DFT results

Within DD-RSH-CAM, MgC$_2$ (P4$_2$/mnm) (+0.8% biaxial strain in the (001) plane) is found to have a calculated smallest direct gap of 4.901 eV and an optical transition energy (median) of 8.949 eV.
When unstrained GaN (wurtzite, P63mc) is measured, the band gap is 3.5 eV (300 K). rock-salt GaN (Fm-3m) (+1.5% biaxial strain in the (110) plane) was studied in N12, where its calculated smallest direct gap equals 2.472 eV.